Relaxed structures from a DFT study of the reaction Zr-O-H* + LaCp3 → Zr-O-La(C5H5)2* + CpH (next cycle's ligand exchange; following O-H* + ZrCl4 → O-ZrCl3* + HCl and then O-ZrCl3* + H2O → O-ZrCl2(OH)* + HCl and then O-ZrCl2(OH)* + H2O → O-ZrCl(OH)2* + HCl and then O-ZrCl(OH)2* + H2O → O-Zr(OH)3* + HCl; the grafted Zr is bonded to one O and one OH of the surface) on α-cristobalite SiO2(101) with 4.9 single silanols per nm²

They can include metastable forms, forms that only their symmetry keeps from distorting, and reference structures, such as a clean host or a free molecule. Many lattices were held, and may come from another functional. Learned potentials proposed many of the starting structures, and made any amorphous part.

A slab (15 C, 33 H, 1 La, 67 O, 32 Si and 1 Zr atoms), relaxed in r2SCAN+rVV10 with the first 40 atoms held:
149
Lattice="12.8567 0 0 -2.0524 12.6918 0 0 0 27.5" pbc="T T F"
H 7.08 2.814 6
H 3.353 5.987 6
H -0.375 9.16 6
H 8.755 12.333 6
H 1.73 0.184 6.474
H 10.859 3.357 6.474
H 7.132 6.53 6.474
H 3.405 9.703 6.474
O 5.86 1.102 7.332
O 2.133 4.275 7.332
O 11.262 7.448 7.332
O 7.535 10.621 7.332
Si 6.589 2.542 7.355
Si 2.862 5.715 7.355
Si -0.866 8.888 7.355
Si 8.264 12.061 7.355
Si 2.254 0.294 7.843
O 9.266 0.518 7.774
Si 11.383 3.467 7.843
O 5.539 3.691 7.774
Si 7.656 6.64 7.843
O 1.812 6.864 7.774
Si 3.929 9.813 7.843
O 10.942 10.037 7.774
O 0 2.816 7.898
O 9.129 5.989 7.898
O 5.402 9.162 7.898
O 1.675 12.335 7.898
Si 5.232 0.017 8.345
O 2.383 1.84 8.29
Si 1.505 3.19 8.345
O 11.512 5.013 8.29
Si 10.634 6.363 8.345
O 7.785 8.186 8.29
Si 6.907 9.536 8.345
O 4.058 11.358 8.29
O 7.806 2.577 8.414
O 4.078 5.75 8.414
O 0.351 8.923 8.414
O 9.48 12.096 8.414
Si 9.104 1.72 8.844
Si 1.651 8.065 8.845
Si 10.781 11.238 8.847
O 10.409 2.671 8.869
Si 5.38 4.893 8.852
O 6.68 5.852 8.865
O 2.953 9.023 8.867
O -0.773 12.193 8.867
O 5.264 0.65 9.834
O 1.494 3.805 9.846
O 10.645 7.019 9.817
O 6.959 10.171 9.827
O 8.877 1.121 10.328
O 5.211 4.315 10.35
O 1.458 7.468 10.331
O 10.596 10.634 10.334
Si 4.608 0.411 11.284
Si 0.91 3.573 11.342
O 9.318 5.312 11.29
Si 10.051 6.755 11.293
O 5.544 8.479 11.257
Si 6.332 9.885 11.276
O 1.774 11.685 11.255
O 0.117 2.164 11.351
O 5.296 11.085 11.622
O 3.631 1.618 11.674
O -0.108 4.766 11.739
O 8.992 7.925 11.663
Si 9.472 1.31 11.82
Si 2.003 7.664 11.84
Si -1.734 10.836 11.848
O 10.917 0.62 11.942
Si 5.753 4.509 11.866
O 3.472 7.026 12.027
O 7.226 3.873 12.05
O -0.267 10.186 12.061
O 9.612 2.862 12.215
O 2.15 9.237 12.203
O -1.594 12.393 12.231
O 5.879 6.072 12.258
Si 1.27 10.587 12.336
O 5.799 0.38 12.402
Si 12.424 1.047 12.386
O 2.123 3.6 12.409
Si 8.767 4.233 12.37
O 11.256 6.827 12.358
Si 4.999 7.419 12.368
O 7.486 9.93 12.405
Si 5.107 12.271 12.684
O 8.429 0.546 12.818
Si 3.435 2.762 12.825
O 4.735 3.735 12.846
Si -0.31 5.955 12.821
O 0.986 6.925 12.84
Si 8.818 9.079 12.788
O 10.095 10.066 12.831
O 5.244 8.037 13.844
O 1.531 11.19 13.818
O 12.488 1.65 13.875
O 8.904 4.819 13.877
H 9.801 4.906 14.227
O 4.812 11.559 14.173
O 3.201 2.118 14.281
O -0.607 5.308 14.274
O 8.662 8.474 14.284
H 7.912 7.886 14.426
H 4.589 8.536 14.373
H -1.142 8.949 14.387
H 5.357 10.788 14.395
H -0.145 1.062 14.614
H -1.033 11.658 14.608
H 3.946 1.686 14.737
H -0.577 5.912 15.03
H 1.444 8.677 15.045
C -0.756 8.465 15.274
Zr 2.783 11.378 15.3
H 9.623 10.405 15.531
O 5.196 0.614 15.597
C 0.601 8.354 15.644
O 3.819 9.655 15.576
C -1.524 11.833 15.556
H 5.984 1.158 15.666
C 10.182 11.174 16.046
H 10.249 7.726 16.254
C 11.328 7.816 16.265
H 3.548 9.061 16.285
H 1.798 0.746 16.448
C 0.961 0.064 16.545
C 0.674 7.633 16.86
O 1.703 11.186 17
C -0.643 7.295 17.241
C 9.92 11.672 17.342
H 1.576 7.357 17.393
La -0.565 10.13 17.594
C -1.966 12.655 17.644
H 1.794 11.863 17.681
H 9.099 11.374 17.983
H -0.925 6.737 18.124
H 0.144 0.542 18.556
H 2.081 10.221 19.864
H 0.646 7.967 20.02
C 1.006 10.161 19.987
C 0.254 8.974 20.076
C 0.118 11.257 20.112
H 0.389 12.306 20.118
C -1.103 9.33 20.251
C -1.184 10.74 20.287
H 10.926 8.643 20.376
H 10.772 11.322 20.428

A slab (15 C, 33 H, 1 La, 67 O, 32 Si and 1 Zr atoms), relaxed in r2SCAN+rVV10 with the first 40 atoms held:
149
Lattice="12.8567 0 0 -2.0524 12.6918 0 0 0 27.5" pbc="T T F"
H 7.08 2.814 6
H 3.353 5.987 6
H -0.375 9.16 6
H 8.755 12.333 6
H 1.73 0.184 6.474
H 10.859 3.357 6.474
H 7.132 6.53 6.474
H 3.405 9.703 6.474
O 5.86 1.102 7.332
O 2.133 4.275 7.332
O 11.262 7.448 7.332
O 7.535 10.621 7.332
Si 6.589 2.542 7.355
Si 2.862 5.715 7.355
Si -0.866 8.888 7.355
Si 8.264 12.061 7.355
Si 2.254 0.294 7.843
O 9.266 0.518 7.774
Si 11.383 3.467 7.843
O 5.539 3.691 7.774
Si 7.656 6.64 7.843
O 1.812 6.864 7.774
Si 3.929 9.813 7.843
O 10.942 10.037 7.774
O 0 2.816 7.898
O 9.129 5.989 7.898
O 5.402 9.162 7.898
O 1.675 12.335 7.898
Si 5.232 0.017 8.345
O 2.383 1.84 8.29
Si 1.505 3.19 8.345
O 11.512 5.013 8.29
Si 10.634 6.363 8.345
O 7.785 8.186 8.29
Si 6.907 9.536 8.345
O 4.058 11.358 8.29
O 7.806 2.577 8.414
O 4.078 5.75 8.414
O 0.351 8.923 8.414
O 9.48 12.096 8.414
Si 9.107 1.72 8.847
Si 1.652 8.065 8.845
Si 10.779 11.238 8.847
O 10.408 2.676 8.866
Si 5.378 4.892 8.855
O 6.68 5.849 8.864
O 2.952 9.023 8.866
O -0.773 12.192 8.867
O 5.255 0.657 9.829
O 1.514 3.834 9.829
O 10.644 7.009 9.824
O 6.929 10.174 9.827
O 8.934 1.118 10.338
O 5.197 4.309 10.35
O 1.466 7.454 10.325
O 10.572 10.647 10.335
Si 4.61 0.411 11.286
O 0.155 2.135 11.272
Si 0.902 3.573 11.3
O 9.263 5.332 11.284
Si 10.035 6.753 11.296
O 5.54 8.494 11.294
Si 6.319 9.906 11.29
O 1.796 11.677 11.263
O 3.611 1.609 11.67
O -0.138 4.744 11.695
O 9.004 7.944 11.672
O 5.293 11.104 11.666
Si 9.482 1.337 11.846
Si 2.007 7.657 11.835
Si -1.723 10.834 11.84
Si 5.728 4.499 11.871
O 3.473 7.02 12.041
O -0.262 10.17 11.998
O 10.935 0.676 12.064
O 7.197 3.854 12.058
O 9.607 2.898 12.209
O 2.147 9.225 12.194
O -1.58 12.392 12.234
O 5.868 6.062 12.255
Si 1.267 10.577 12.337
O 5.808 0.425 12.389
Si 12.473 1.069 12.37
O 2.085 3.597 12.4
Si 8.731 4.249 12.37
O 11.232 6.783 12.377
Si 5.001 7.416 12.392
O 7.503 9.962 12.388
Si 5.099 12.303 12.722
O 8.428 0.58 12.824
Si 3.402 2.752 12.812
O 4.698 3.726 12.848
Si -0.313 5.924 12.794
O 0.975 6.904 12.817
Si 8.82 9.105 12.786
O 10.116 10.071 12.843
O 1.451 11.151 13.823
O -0.254 1.679 13.867
O 8.855 4.838 13.876
O 5.26 7.989 13.881
H 0.604 2.044 14.118
H 9.746 4.961 14.227
O -0.556 5.239 14.244
O 4.801 11.67 14.224
O 3.067 2.122 14.259
O 8.633 8.525 14.291
H 7.81 8.043 14.445
H 4.662 8.591 14.385
H -0.881 8.832 14.457
H 5.305 10.89 14.498
H 3.748 1.601 14.751
H -0.799 12.061 14.782
H -0.432 5.823 15.007
H 1.564 8.123 15.296
H 10.043 10.41 15.274
C -0.652 8.3 15.372
Zr 2.675 11.329 15.376
H 5.724 1.179 15.499
O 3.907 9.665 15.517
O 4.932 0.641 15.58
C -1.369 11.985 15.699
C 0.635 7.931 15.819
C 10.458 11.142 15.953
H 10.186 7.92 16.229
H 3.7 9.06 16.236
C 11.261 7.821 16.316
H 0.662 1.221 16.613
C 0.892 0.179 16.885
O 1.596 10.919 16.862
C 0.495 7.237 17.044
H 1.932 0.217 17.245
C -0.888 7.161 17.345
C 9.971 11.379 17.31
H 1.297 6.805 17.629
La -0.208 9.895 17.707
H 9.146 10.846 17.77
C 10.698 12.37 17.882
H 11.534 6.674 18.208
H 12.62 0.092 18.872
H 2.315 10.687 19.88
H 1.523 8.128 20.083
C 0.885 9 20.148
C 1.304 10.345 20.059
C 0.17 11.169 20.212
H 0.167 12.252 20.203
C -0.512 8.991 20.371
C -0.953 10.331 20.413
H -1.13 8.113 20.511
H 10.886 10.657 20.588

A slab (15 C, 33 H, 1 La, 67 O, 32 Si and 1 Zr atoms), relaxed in r2SCAN+rVV10 with the first 40 atoms held:
149
Lattice="12.8567 0 0 -2.0524 12.6918 0 0 0 27.5" pbc="T T F"
H 7.08 2.814 6
H 3.353 5.987 6
H -0.375 9.16 6
H 8.755 12.333 6
H 1.73 0.184 6.474
H 10.859 3.357 6.474
H 7.132 6.53 6.474
H 3.405 9.703 6.474
O 5.86 1.102 7.332
O 2.133 4.275 7.332
O 11.262 7.448 7.332
O 7.535 10.621 7.332
Si 6.589 2.542 7.355
Si 2.862 5.715 7.355
Si -0.866 8.888 7.355
Si 8.264 12.061 7.355
Si 2.254 0.294 7.843
O 9.266 0.518 7.774
Si 11.383 3.467 7.843
O 5.539 3.691 7.774
Si 7.656 6.64 7.843
O 1.812 6.864 7.774
Si 3.929 9.813 7.843
O 10.942 10.037 7.774
O 0 2.816 7.898
O 9.129 5.989 7.898
O 5.402 9.162 7.898
O 1.675 12.335 7.898
Si 5.232 0.017 8.345
O 2.383 1.84 8.29
Si 1.505 3.19 8.345
O 11.512 5.013 8.29
Si 10.634 6.363 8.345
O 7.785 8.186 8.29
Si 6.907 9.536 8.345
O 4.058 11.358 8.29
O 7.806 2.577 8.414
O 4.078 5.75 8.414
O 0.351 8.923 8.414
O 9.48 12.096 8.414
Si 9.109 1.72 8.846
Si 10.776 11.235 8.848
O 10.407 2.681 8.867
Si 5.374 4.89 8.862
O 6.683 5.839 8.869
Si 1.653 8.07 8.86
O 2.959 9.019 8.862
O -0.778 12.193 8.867
O 5.257 0.69 9.809
O 1.493 3.85 9.813
O 10.66 6.966 9.843
O 6.943 10.17 9.827
O 8.944 1.12 10.334
O 10.549 10.622 10.322
O 5.162 4.329 10.374
O 1.482 7.546 10.378
O 5.644 8.389 11.247
O 1.81 11.639 11.169
Si 4.633 0.36 11.256
O 0.098 2.212 11.323
Si 0.872 3.63 11.281
Si 10.047 6.746 11.316
Si 6.332 9.854 11.28
O 9.256 5.332 11.356
O 9.028 7.956 11.643
O 3.599 1.537 11.672
O -0.121 4.836 11.665
O 5.236 10.983 11.653
Si -1.739 10.828 11.825
Si 9.467 1.299 11.854
Si 5.694 4.461 11.901
Si 1.991 7.765 11.907
O 7.171 3.833 12.046
O -0.275 10.175 11.962
O 10.941 0.695 12.087
O 3.466 7.133 12.095
O -1.581 12.399 12.152
O 5.844 0.364 12.326
O 9.542 2.856 12.273
O 2.123 3.662 12.311
O 2.109 9.315 12.347
Si 1.22 10.672 12.349
Si 12.49 1.069 12.379
Si 8.703 4.231 12.402
O 5.779 6 12.379
O 11.214 6.794 12.432
Si 5.015 7.427 12.399
O 7.499 9.954 12.394
Si 3.358 2.727 12.726
Si 5.091 12.191 12.716
O 8.431 0.465 12.775
Si -0.298 5.972 12.82
Si 8.819 9.099 12.773
O 10.097 10.087 12.843
O 4.705 3.606 12.888
O 0.966 6.969 12.863
O 1.292 11.499 13.717
O 5.202 8.17 13.842
O -0.048 1.625 13.867
O 8.888 4.869 13.886
O 2.867 2.058 14.172
H 6.081 8.117 14.244
O 8.461 8.433 14.214
O 4.915 11.546 14.217
H 1.897 2.173 14.258
H 7.597 2.275 14.264
O -0.409 5.326 14.296
H 4.861 10.58 14.264
H 0.34 0.957 14.511
H 11.711 4.733 14.472
H 8.99 7.689 14.52
H 8.651 4.277 14.622
H 5.318 1.93 14.816
O 5.156 1.011 15.044
H 9.76 0.983 15.209
Zr 3.403 0.007 15.316
C 7.921 2.249 15.298
O 1.351 0.132 15.469
H 6.941 10.103 15.666
C 9.042 1.538 15.8
H 0.926 0.062 16.328
H 6.355 3.448 16.34
O 2.523 11.432 16.347
C 7.246 2.833 16.392
H 4.512 9.217 16.466
C 6.446 10.33 16.604
La 4.771 12.632 16.629
C 5.182 9.855 17.029
C 9.053 1.694 17.201
H 2.474 1.813 17.195
H 2.264 11.279 17.278
C 7.938 2.476 17.571
C 6.983 11.127 17.635
H 7.948 11.614 17.615
C 3.142 1.092 17.66
H 9.791 1.292 17.881
H 5.007 2.302 17.856
C 4.46 1.403 18.105
C 4.94 10.368 18.32
H -0.291 12.124 18.302
C 0.682 12.602 18.35
H 7.684 2.787 18.577
C 6.05 11.162 18.694
H 4.062 10.181 18.924
C 4.869 0.402 18.993
C 1.75 12.165 19.138
H 5.806 0.377 19.543
H 6.179 11.676 19.639
H 1.751 11.289 19.775

A slab (15 C, 33 H, 1 La, 67 O, 32 Si and 1 Zr atoms), relaxed in r2SCAN+rVV10 with the first 40 atoms held:
149
Lattice="12.8567 0 0 -2.0524 12.6918 0 0 0 27.5" pbc="T T F"
H 7.08 2.814 6
H 3.353 5.987 6
H -0.375 9.16 6
H 8.755 12.333 6
H 1.73 0.184 6.474
H 10.859 3.357 6.474
H 7.132 6.53 6.474
H 3.405 9.703 6.474
O 5.86 1.102 7.332
O 2.133 4.275 7.332
O 11.262 7.448 7.332
O 7.535 10.621 7.332
Si 6.589 2.542 7.355
Si 2.862 5.715 7.355
Si -0.866 8.888 7.355
Si 8.264 12.061 7.355
Si 2.254 0.294 7.843
O 9.266 0.518 7.774
Si 11.383 3.467 7.843
O 5.539 3.691 7.774
Si 7.656 6.64 7.843
O 1.812 6.864 7.774
Si 3.929 9.813 7.843
O 10.942 10.037 7.774
O 0 2.816 7.898
O 9.129 5.989 7.898
O 5.402 9.162 7.898
O 1.675 12.335 7.898
Si 5.232 0.017 8.345
O 2.383 1.84 8.29
Si 1.505 3.19 8.345
O 11.512 5.013 8.29
Si 10.634 6.363 8.345
O 7.785 8.186 8.29
Si 6.907 9.536 8.345
O 4.058 11.358 8.29
O 7.806 2.577 8.414
O 4.078 5.75 8.414
O 0.351 8.923 8.414
O 9.48 12.096 8.414
Si 9.103 1.72 8.845
Si 10.781 11.241 8.848
O 10.408 2.671 8.867
Si 5.381 4.892 8.85
O 6.678 5.854 8.864
Si 1.651 8.063 8.854
O 2.953 9.022 8.866
O -0.773 12.193 8.866
O 5.235 0.653 9.831
O 1.536 3.81 9.836
O 10.652 7.011 9.823
O 6.933 10.17 9.83
O 8.87 1.128 10.329
O 5.217 4.305 10.344
O 1.474 7.465 10.345
O 10.58 10.664 10.341
Si 4.558 0.446 11.279
O 0.05 2.209 11.287
Si 0.883 3.598 11.298
O 9.218 5.358 11.264
Si 10.002 6.775 11.278
O 5.437 8.541 11.258
Si 6.257 9.934 11.267
O 1.715 11.725 11.281
O 3.584 1.672 11.637
O -0.114 4.833 11.605
O 8.984 7.989 11.614
O 5.256 11.161 11.597
Si 9.422 1.348 11.834
Si 5.709 4.532 11.871
Si 1.939 7.692 11.881
Si 11.068 10.895 11.866
O 10.869 0.671 12
O 7.176 3.912 12.13
O -0.334 10.242 12.108
O 9.567 2.91 12.194
O 5.83 6.111 12.208
O 3.412 7.083 12.154
O 2.061 9.268 12.208
O -1.652 12.457 12.242
O 5.75 0.451 12.39
Si 12.384 1.124 12.371
O 2.035 3.603 12.433
Si 8.728 4.281 12.379
O 11.165 6.802 12.398
Si 4.96 7.455 12.367
O 7.394 9.935 12.417
Si 1.21 10.634 12.375
Si 5.041 12.323 12.692
O 8.366 0.602 12.825
Si 3.38 2.784 12.816
O 4.651 3.795 12.833
Si -0.374 5.933 12.771
Si 8.751 9.116 12.753
O 10 10.138 12.819
O 0.896 6.935 12.851
O 12.508 1.822 13.824
O 1.481 11.226 13.848
O 8.951 4.885 13.868
O 5.209 8.091 13.862
H 9.866 4.927 14.186
O -0.745 5.194 14.168
H 6.119 8.011 14.187
O 8.436 8.448 14.203
O 4.732 11.602 14.157
O 3.171 2.122 14.266
H -0.305 4.36 14.374
H 5.235 10.802 14.363
H 11.368 9.152 14.525
H -0.164 1.245 14.59
H 9.095 7.845 14.573
H 3.914 1.685 14.728
H -1.046 11.931 14.665
H 1.079 8.724 15.161
H 4.075 8.989 15.239
C -1.132 8.656 15.417
H 9.509 10.744 15.424
Zr 2.681 11.376 15.394
O 5.135 0.635 15.631
C -1.607 12.129 15.57
H 5.948 1.143 15.678
O 3.635 9.714 15.706
C 0.22 8.467 15.769
C 10.054 11.495 15.98
H 9.847 8.13 16.525
C 10.93 8.113 16.457
C 0.826 0.35 16.592
H 1.683 1.012 16.554
C 0.266 7.801 17.016
O 1.469 11.387 17.024
C 9.714 11.993 17.258
C -1.059 7.572 17.435
H 1.165 7.51 17.545
H 1.469 12.221 17.511
C 12.733 0.265 17.627
La -0.792 10.39 17.664
H 8.845 11.712 17.841
H 11.496 7.079 18.35
H -0.114 0.836 18.546
H 1.796 10.591 19.961
H 0.424 8.3 20.129
C 0.724 10.502 20.077
C 0.003 9.295 20.167
C -0.197 11.573 20.17
H 0.046 12.629 20.161
C -1.367 9.615 20.312
C -1.488 11.022 20.326
H 10.678 8.907 20.429
H 10.448 11.58 20.44

A slab (15 C, 33 H, 1 La, 67 O, 32 Si and 1 Zr atoms), relaxed in r2SCAN+rVV10 with the first 40 atoms held:
149
Lattice="12.8567 0 0 -2.0524 12.6918 0 0 0 27.5" pbc="T T F"
H 7.08 2.814 6
H 3.353 5.987 6
H -0.375 9.16 6
H 8.755 12.333 6
H 1.73 0.184 6.474
H 10.859 3.357 6.474
H 7.132 6.53 6.474
H 3.405 9.703 6.474
O 5.86 1.102 7.332
O 2.133 4.275 7.332
O 11.262 7.448 7.332
O 7.535 10.621 7.332
Si 6.589 2.542 7.355
Si 2.862 5.715 7.355
Si -0.866 8.888 7.355
Si 8.264 12.061 7.355
Si 2.254 0.294 7.843
O 9.266 0.518 7.774
Si 11.383 3.467 7.843
O 5.539 3.691 7.774
Si 7.656 6.64 7.843
O 1.812 6.864 7.774
Si 3.929 9.813 7.843
O 10.942 10.037 7.774
O 0 2.816 7.898
O 9.129 5.989 7.898
O 5.402 9.162 7.898
O 1.675 12.335 7.898
Si 5.232 0.017 8.345
O 2.383 1.84 8.29
Si 1.505 3.19 8.345
O 11.512 5.013 8.29
Si 10.634 6.363 8.345
O 7.785 8.186 8.29
Si 6.907 9.536 8.345
O 4.058 11.358 8.29
O 7.806 2.577 8.414
O 4.078 5.75 8.414
O 0.351 8.923 8.414
O 9.48 12.096 8.414
Si 9.102 1.72 8.848
Si 1.653 8.064 8.846
O 10.409 2.669 8.868
Si 5.38 4.893 8.85
O 6.679 5.853 8.865
O 2.953 9.024 8.866
Si 10.779 11.239 8.856
O -0.772 12.191 8.866
O 5.242 0.657 9.828
O 1.517 3.802 9.843
O 10.671 7.004 9.824
O 6.933 10.173 9.829
O 8.862 1.142 10.337
O 5.211 4.31 10.345
O 1.481 7.445 10.325
O 10.568 10.679 10.357
O 9.266 5.288 11.224
O 1.738 11.691 11.236
Si 4.572 0.418 11.275
O 0.129 2.12 11.317
Si 0.901 3.545 11.314
Si 10.031 6.716 11.271
O 5.493 8.497 11.25
Si 6.283 9.907 11.273
O 8.984 7.901 11.621
O 5.261 11.106 11.635
O 3.591 1.63 11.657
O -0.153 4.722 11.672
Si 9.425 1.313 11.844
Si 5.722 4.51 11.869
Si 1.969 7.662 11.851
Si 11.067 10.847 11.891
O 10.878 0.64 11.965
O 7.193 3.885 12.093
O 3.445 7.06 12.114
O -0.318 10.209 12.067
O 5.854 6.081 12.241
O 2.074 9.235 12.193
O 9.574 2.867 12.259
Si 1.225 10.606 12.334
O 5.762 0.416 12.384
Si 12.382 1.074 12.402
O 2.068 3.585 12.43
Si 8.74 4.249 12.358
O 11.19 6.73 12.393
Si 4.986 7.432 12.366
O 7.439 9.909 12.404
O -1.684 12.386 12.355
Si 5.041 12.28 12.718
O 8.379 0.549 12.83
Si 3.402 2.754 12.827
O 4.682 3.754 12.834
Si -0.336 5.885 12.789
O 0.94 6.872 12.803
Si 8.759 9.036 12.752
O 10.031 10.027 12.833
O 8.943 4.926 13.828
O 1.5 11.213 13.796
O 12.427 1.671 13.899
O 5.198 8.087 13.858
H -0.329 2.613 14.07
H 9.836 4.871 14.198
O -0.572 5.125 14.205
H 6.112 8.045 14.181
O 8.4 8.331 14.18
O 4.701 11.59 14.187
O 3.174 2.121 14.282
H 8.861 7.506 14.379
H 5.222 10.816 14.438
H 11.2 8.965 14.592
H 3.894 1.666 14.764
H 0.998 8.721 14.814
H -0.456 5.641 15.024
C -1.138 8.323 15.288
H 10.917 11.734 15.335
C 0.262 8.216 15.424
H 4.003 8.988 15.352
Zr 2.586 11.35 15.418
O 5.034 0.594 15.701
O 3.574 9.722 15.81
H 5.828 1.103 15.882
C 11.126 7.469 16.249
H 9.218 9.839 16.188
H 10.065 7.34 16.429
C 10.65 11.529 16.365
C 0.544 7.29 16.453
H 1.529 6.998 16.791
C 9.748 10.545 16.815
O 1.154 11.224 16.84
C -0.69 6.824 16.965
H 0.688 12.043 17.06
H 0.949 0.428 17.48
C -1.743 12.242 17.498
H -0.817 6.118 17.776
La -0.606 9.603 17.787
C 9.669 10.632 18.226
C 10.505 11.693 18.645
H 9.049 10.02 18.87
H 2.486 9.656 19.286
H 1.357 7.228 19.366
C 0.908 8.149 19.712
C 1.502 9.426 19.674
H 10.647 12.031 19.662
C 0.586 10.352 20.23
C -0.381 8.283 20.278
H 0.753 11.415 20.355
H -1.083 7.479 20.464
C -0.571 9.643 20.613
H -1.45 10.062 21.084

A slab (15 C, 33 H, 1 La, 67 O, 32 Si and 1 Zr atoms), relaxed in r2SCAN+rVV10 with the first 40 atoms held:
149
Lattice="12.8567 0 0 -2.0524 12.6918 0 0 0 27.5" pbc="T T F"
H 7.08 2.814 6
H 3.353 5.987 6
H -0.375 9.16 6
H 8.755 12.333 6
H 1.73 0.184 6.474
H 10.859 3.357 6.474
H 7.132 6.53 6.474
H 3.405 9.703 6.474
O 5.86 1.102 7.332
O 2.133 4.275 7.332
O 11.262 7.448 7.332
O 7.535 10.621 7.332
Si 6.589 2.542 7.355
Si 2.862 5.715 7.355
Si -0.866 8.888 7.355
Si 8.264 12.061 7.355
Si 2.254 0.294 7.843
O 9.266 0.518 7.774
Si 11.383 3.467 7.843
O 5.539 3.691 7.774
Si 7.656 6.64 7.843
O 1.812 6.864 7.774
Si 3.929 9.813 7.843
O 10.942 10.037 7.774
O 0 2.816 7.898
O 9.129 5.989 7.898
O 5.402 9.162 7.898
O 1.675 12.335 7.898
Si 5.232 0.017 8.345
O 2.383 1.84 8.29
Si 1.505 3.19 8.345
O 11.512 5.013 8.29
Si 10.634 6.363 8.345
O 7.785 8.186 8.29
Si 6.907 9.536 8.345
O 4.058 11.358 8.29
O 7.806 2.577 8.414
O 4.078 5.75 8.414
O 0.351 8.923 8.414
O 9.48 12.096 8.414
Si 9.103 1.72 8.844
Si 1.651 8.065 8.846
Si 10.781 11.238 8.848
O 10.408 2.671 8.868
Si 5.381 4.893 8.853
O 6.68 5.852 8.865
O 2.953 9.024 8.867
O -0.773 12.193 8.867
O 5.265 0.649 9.834
O 1.493 3.807 9.846
O 10.642 7.021 9.816
O 6.957 10.171 9.826
O 8.874 1.12 10.326
O 1.463 7.466 10.331
O 10.598 10.633 10.334
O 5.212 4.316 10.35
Si 4.606 0.414 11.284
Si 0.908 3.577 11.342
O 9.314 5.32 11.292
Si 10.047 6.762 11.292
O 5.538 8.486 11.262
Si 6.328 9.891 11.275
O 1.771 11.69 11.258
O 0.115 2.167 11.351
O 5.294 11.094 11.617
O 3.632 1.625 11.669
O -0.109 4.771 11.739
O 8.989 7.933 11.663
Si 9.473 1.313 11.816
Si 2.004 7.666 11.841
Si -1.735 10.837 11.85
O 10.917 0.621 11.936
Si 5.754 4.512 11.867
O 3.472 7.029 12.038
O 7.226 3.875 12.053
O -0.267 10.188 12.065
O 9.614 2.866 12.206
O 2.152 9.24 12.199
O -1.595 12.395 12.23
O 5.881 6.076 12.255
Si 1.27 10.589 12.337
O 5.795 0.384 12.404
Si 12.422 1.049 12.384
O 2.121 3.604 12.408
Si 8.768 4.236 12.37
O 11.255 6.837 12.354
Si 5.001 7.422 12.373
O 7.482 9.939 12.404
Si 5.107 12.279 12.682
O 8.428 0.554 12.816
Si 3.435 2.766 12.822
O 4.733 3.739 12.846
Si -0.315 5.962 12.817
O 0.983 6.931 12.841
Si 8.813 9.087 12.788
O 10.094 10.068 12.833
O 1.535 11.187 13.821
O 12.481 1.651 13.873
O 8.909 4.813 13.879
O 5.255 8.037 13.85
H 9.809 4.903 14.223
O 4.817 11.566 14.17
O 3.202 2.118 14.277
O -0.62 5.318 14.271
O 8.646 8.483 14.284
H 7.859 7.946 14.433
H 4.605 8.541 14.379
H -1.103 8.944 14.38
H 5.369 10.802 14.397
H -0.149 1.066 14.613
H -1.021 11.667 14.609
H 3.948 1.693 14.736
H -0.614 5.935 15.019
H 1.469 8.658 15.086
C -0.737 8.464 15.277
Zr 2.791 11.385 15.298
H 9.634 10.405 15.519
O 5.2 0.62 15.601
O 3.834 9.666 15.582
C -1.518 11.841 15.554
H 5.983 1.169 15.689
C 0.613 8.345 15.672
C 10.188 11.177 16.037
H 10.246 7.748 16.231
C 11.325 7.83 16.26
H 3.575 9.074 16.297
C 0.956 0.075 16.545
H 1.79 0.761 16.454
C 0.659 7.635 16.895
O 1.708 11.186 16.994
C -0.667 7.311 17.256
C 9.914 11.675 17.331
H 1.55 7.358 17.446
La -0.563 10.142 17.592
C -1.979 12.664 17.638
H 1.806 11.85 17.688
H 9.09 11.374 17.966
H -0.969 6.762 18.138
H 0.122 0.553 18.548
H 2.104 10.141 19.848
H 0.567 7.961 20.042
C 1.028 10.134 19.975
C 0.223 8.985 20.085
C 0.192 11.272 20.089
H 0.51 12.308 20.08
C -1.116 9.406 20.262
C -1.131 10.819 20.279
H 10.883 8.759 20.399
H 10.852 11.442 20.417
